First-principles data

Ca$_{4}$In$_{2}$N [I4$_{1}$/amd, #141]; r2SCAN meta-GGA; volumetric mass density 3.86 g/cm^3; energy relative to the most stable decomposition products -36 meV atom⁻¹; atomisation energy per atom 3.36 eV/atom; total density of states (TDOS) at E$_{F}$ 0.28 per eV per atom; vs experiment: Ca4In2N (tetragonal): density = 3.82 g/cm³ (X-ray density from lattice parameters)
BaLi$_{10}$Mg$_{2}$(110) surface [Fmmm, #69]; r2SCAN meta-GGA; electron work function 2.87 eV
Bi$_{2}$ZnZr$_{6}$ [P$\bar{6}$2m, #189]; r2SCAN+rVV10; shear modulus 60 GPa; modulus of elasticity in tension 154 GPa
O$_{6}$Pt$_{3}$Zn [Cmmm, #65]; r2SCAN+rVV10; E$_{f}$ -0.89 eV/atom
AgInGeSe4 [I-4]; HSE06+D3; E$_{f}$ -0.43 eV/atom
Ca$_{2}$In$_{3}$Pd$_{4}$ [C2/m, #12]; r2SCAN meta-GGA; B$_{0}$ 56 GPa
Y$_{2}$Zn$_{17}$ [R$\bar{3}$m, #166], gap: HSE06; Meep, on r2SCAN; reticle-induced offset in best focus between two pitches 18.1 nm; dense-line contrast of the mask 93.4 %
Ag$_{2}$BGaO$_{4}$ [I$\bar{4}$, #82]; HSE06 hybrid DFT; E$_{f}$ -1.38 eV/atom